According to PBEsol, KLi2SbSe2S2 (space group Fmm2) has a static dielectric constant ε0 of 8.6.
At the PBEsol level, InAl3PSb3 (space group R3m) shows a directionally averaged hole effective mass (harmonic mean) of 0.183 m₀, an isotropic shear modulus μ (Hill approximation) of 29.06 GPa, a Young's modulus (Voigt–Reuss–Hill average) of 74.47 GPa, a single-crystal elastic constant C11 of 101.1 GPa, a single-crystal elastic constant C12 of 37.09 GPa and a single-crystal elastic constant C13 of 32.48 GPa.
According to r2SCAN, SnCoGe (space group F-43m) has a ρ of 8.131 g/cm3, a mean NN distance of 2.551 Å, a cell parameter a of 5.891 Å and a mean distance between the cobalt site and the 8 closest atoms of 2.551 Å.
According to PET-OMat-S (machine-learned potential), BaAuGaSn2 (space group I4mm) has a single-crystal elastic constant C44 of 28.52 GPa, a νH of 0.321, a longitudinal sound velocity vl (polycrystalline) of 3.111 km s⁻¹, a speed of sound (shear waves, polycrystal) of 1.596 km s⁻¹ and a Debye temperature (elastic) of 177.1 K.
According to SG4, KSeBiS (space group Cm) has a maximum zone-centre vibrational frequency of the computational cell of 347.7 cm-1.
At the HSE06 level, Ag2B2Te3Se (space group C2) shows a cell volume per atom of 22.8 Å3/atom.
According to HSE06, Mg2Zn4SeTe5 (space group P3m1) has a calculated band gap Eg of 1.71 eV.
At the MACE-MPA-0 (machine-learned potential) level, TaNbGe2Si2 (space group C2/m) shows a cell volume per atom of 15.6 Å3/atom.
According to r2SCAN, fluorite-type cobalt disilicide (space group Fm-3m) ((110) biaxial strain, ε = +3%) has a bulk resistivity at room temperature of 12.5 micro-ohm cm. Experiment gives unstrained CoSi2 (fluorite, Fm-3m) a resistivity of 15 μΩ cm (298 K, approximate).
According to HSE06, Cu7Si (space group Fm-3m) (under uniaxial strain of +0.5% in the [110] direction) has a cell volume per atom of 12.0 Å3/atom.
At the optB86b-vdW level, Mo3N2 (space group R-3c) shows a N(E) within ~0.2 eV of EF of 0.576 states/eV per atom.
According to PBEsol, LiCu2BiS4 (space group I-42m) has a single-crystal elastic constant C33 of 75.58 GPa, a single-crystal elastic constant C44 of 14.58 GPa, a maximum zone-centre vibrational frequency of the computational cell of 419.7 cm-1, a mixing energy relative to Cu3BiS4 and Li3BiS4 in the I-42m structure of 6.246 meV atom⁻¹, a νH of 0.376 and a longitudinal sound velocity vl (polycrystalline) of 3.953 km s⁻¹.
According to r2SCAN, MgZnSeTe (space group R3m) has an electron effective mass of 0.15 m₀.
According to PBEsol, Cd4SSeTe2 (space group Cm) has a cell volume per atom of 30.1 Å3/atom.
At the r2SCAN level, In2Al3N4As (space group R3m) shows a calculated band gap Eg of 0.00 eV.
At the r2SCAN+rVV10 level, Mn2Co3Al (space group Cmmm) (+2.25% biaxial strain in the (100) plane) shows a cell volume per atom of 11.7 Å3/atom.